First-principles data

We ran DFT-r2SCAN on Mg at the Σ13 (431)[-111] symmetric tilt grain boundary in bcc Mo (0.99 solute atoms per nm²) (remark: this method missed its lab check) and found that its minimum segregation energy over all sites, relative to the most stable bulk Mo site (negative if bound) is -0.44 eV.